compound	space group	method	remark	energy of mixing from CdAs2 and MgAs2 in the I4122 structure [meV/atom]
CdMgAs4	F222, #22	HSE06 hybrid DFT	doubtful: it includes the strain energy of another functional's geometry	0.272